Nb2TaCN2 (Imm2), (001) biaxial strain, ε_∥ = +3%, ε_⊥ = 0 by r2SCAN meta-GGA -> density of states within about 0.2 eV of the Fermi level 0.295 states/eV per atom, energy relative to the unstrained cell 42.76 meV/atom, mean in-plane stress, positive in tension 19.66 GPa
CdGe2SnTe5 (P3m1) by DFT-LDA -> density of states within about 0.2 eV of the Fermi level 0.595 states/eV per atom
ZrSe (P63/mmc) by PW91 -> density of states within about 0.2 eV of the Fermi level 0.373 states/eV per atom, mean Fermi velocity 4.170 10⁵ m/s
RuBiO3 (R3c), under an applied pressure of 5 GPa by AM05 -> density of states within about 0.2 eV of the Fermi level 0.578 states/eV per atom
CrTiP (P-62m), under an applied pressure of 5 GPa by DFT (PBEsol) -> density of states within about 0.2 eV of the Fermi level 0.500 states/eV per atom
CrTaN2 (Imm2), in the unit cell of TaNbN2 by optB88-vdW -> density of states within about 0.2 eV of the Fermi level 0.534 states/eV per atom, mean Fermi velocity 1.883 10⁵ m/s, spin polarisation near the Fermi level 81.22 %, largest spin moment on one atom 1.231 μB
C40 VSi2 (P6422), -2.4% uniaxial strain along [11-20] by rSCAN -> density of states within about 0.2 eV of the Fermi level 0.548 states/eV per atom
TiNbO4 (Cmmm) by LDA (VWN) -> density of states within about 0.2 eV of the Fermi level 0.572 states/eV per atom